Calculated properties

- reaction Ru(tmm)(CO)2* → Ru(tmm)(CO)* + CO* on Al-terminated RuAl(100), tmm: trimethylenemethane: rev-vdW-DF2 (remark: this method puts whole depositions too far uphill; a bond is so stretched that an adsorbate may be little more than its pieces) ΔE_rxn (species adsorbed separately) 1.07 eV
- WRh3 (space group P63/mmc), averaged over orientations, single crystal with fully diffuse surfaces: RPBE + a Boltzmann size-effect model (remark: not checked against measurements; its bulk resistivity comes from a calculation that missed its lab check) film resistivity ρ at t = 5 nm, T = 295 K 35.3 μΩ cm, film resistivity ρ at t = 10 nm, T = 295 K 29.2 μΩ cm, film resistivity ρ at t = 20 nm, T = 295 K 26.0 μΩ cm, film resistivity ρ at t = 50 nm, T = 295 K 24.1 μΩ cm
- fourth transition state in the aqueous cleavage of the Si-Si bond of SiH-Si across the dimer of a nine-atom cage cut from Si(100) and capped with H (a cluster model of silicon) by F⁻, 3 further explicit waters, etchant at 1 mol/L, associative path; at this point: H transfer: ωB97M-V/SMD//B3LYP-D4 intrinsic atomic orbital (IAO) charge on the Si center 0.75 e, q_IAO(leaving Si) -0.21 e
- a free-standing (001) film of 6 cation layers cut from antipolar orthorhombic (Pbca) ZrO2, indexed on a 10.1 × 5.3 × 5.1 Å cell, at +1.5% biaxial strain, bare: one-shot HSE06 on r²SCAN+rVV10 orbitals and geometries (remark: not checked against measurements; the k-mesh can miss a band edge) ionisation energy I (mean of top and bottom faces) 8.81 eV, electron affinity averaged over both surfaces 3.57 eV, calculated band gap Eg (counting any surface states) 5.24 eV
- second transition state in the aqueous cleavage of the Si-O bond of Si(CH3)2(OH)-OSi(OH)3 (a cluster model of a low-k organosilicate) by acid hydrolysis with H3O⁺, 3 further explicit waters, etchant at 1 mol/L, associative path; at this point: Si-O breaks: B3LYP-D4/C-PCM Si–O_LG distance (LG: leaving group) 2.239 angstrom, magnitude of the imaginary frequency ν‡ 79 cm^-1
- gas-phase reaction SnCl₂(C₂H₄)⁻ (weakly bound complex) → SnCl(C₂H₄) + Cl⁻: ωB97M-V//ωB97X-D3(BJ) (remark: not checked against measurements) reaction energy for dissociation at 0 K 1.61 eV
- abstraction reaction WOCl₄ + SiCl₃ → WOCl₃ + SiCl₄ in the gas phase: CCSD(T)//ωB97X-D3(BJ) (remark: the same calculation in ωB97M-V missed its lab check on transition metals' reaction enthalpies; strong spin-orbit coupling is left out) enthalpy change from reactants to products at 298 K -173.4 kJ/mol
- InN (space group P6₃mc, No. 186), cubic stacking band of 4 layers on (0001), both faces combined, in a supercell with a 57 Å repeat: DFT-r2SCAN (remark: not checked against measurements; a shift away from the gap comes only from the repetition) calculated bandgap narrowing 0.080 eV, valence-band offset relative to the perfect crystal (positive when the edge is higher) 0.090 eV, ΔEc relative to the perfect crystal (positive = higher in energy) 0.010 eV
- gaseous Ti(C5Me5)(OMe)2, name: dimethoxo(pentamethylcyclopentadienyl)titanium: ωB97M-V//ωB97X-D3(BJ) positive-ion energy change on relaxing from the neutral's geometry -0.19 eV
- gaseous Fe(OH)2, name: dihydroxoiron: ωB97M-V//ωB97X-D3(BJ) positive-ion energy change on relaxing from the neutral's geometry -0.33 eV, energy change of the anion on relaxation from the neutral geometry -0.14 eV
- substitutional H on an O site in amorphous gallium zinc oxide (Ga/Zn = 1/2), site average, EF at the conduction-band edge, referenced to ½O₂ and ½H₂: DFT-r2SCAN (remark: a learned potential made the glass; not checked against measurements; some of its traps are shallow in r2SCAN, and may ionise in a larger cell) E_f (q = -1) 4.62 eV
- TaCr2 (space group Fd-3m), r2SCAN structure: DFT-HSE06 ⟨vF⟩ 5.32 ×10⁵ m/s